PtSSe (P3m1) / revTPSS (remark: doubtful: the gap is so narrow that the bands may be crossed or inverted) / calculated band gap: 0.08 eV
N3O4Si2Y3 (I-4m2) / HISS+SOC / calculated band gap: 3.39 eV
Bi2SiO5 (Cmc21), -3% uniaxial strain along [100], other dimensions held / DD-r²SCANH / calculated band gap: 4.60 eV
zinc-blende gallium nitride (F-43m), -2.4% (001) biaxial strain, out-of-plane dimension fixed / r²SCANh / calculated band gap: 3.15 eV; vs measured: unstrained GaN (zincblende, F-43m): band gap 3.24 eV (300 K, direct)